DFT results

formula & case & theory & remark & result \\
\hline
subsurface interstitial O under the Si-terminated hexagonal MoSi2(10-11) surface & 1.4 O atoms/nm², most stable site 2.15 to 4.3 Å deep & rev-vdW-DF2 & this method missed its lab check on pure metals & energy of absorption of oxygen with respect to gaseous H$_2$O minus H$_2$ (negative when exothermic) 2.16 eV; ΔE relative to on-surface O 3.22 eV \\
substitutional Al on Sc sites at the Al$_3$Sc(111)/O-terminated α-quartz SiO$_2$(0001) coincidence interface & antisite substitution for Sc at a distance of 1.1 Å from the interface plane, one antisite per 0.87 nm², 3:4 surface-cell coincidence, 30° rotation, strain on SiO$_2$ 1.7% and 1.7% & r2SCAN & not checked against measurements; an idealized interface, with no sites tried inside the SiO2; the partner has distorted; a lower structure may exist & E$_{seg}$ relative to a substitutional site in bulk Al$_3$Sc (negative if bound) -0.68 eV \\